We ran PBEsol on the band of the bend of OH bonded to Si (mixed with the Si-O stretch of OH bonded to Si; motion of the slab's own bonds; 5 modes per cell) at the reacting site after the step Zr-O-H* + HfCl4 → Zr-O-HfCl3* + HCl (earlier: ZrCl4 binds at O-H and loses Cl as HCl, then H2O replaces the grafted group's Cl with OH, releasing HCl (three times)) on (101)-oriented alpha-cristobalite SiO₂ with 4.9 Q3 Si-OH surface sites per nm² (computational cell 1.6 nm² in area) (remark: not checked against measurements; the product may have lower forms) and found that its infrared intensity (per cell, field normal to the surface) is 210 km/mol.